Simulation summary

La2OSe2 (Ibam, No. 72) | r²SCAN | volume 24 Å³/atom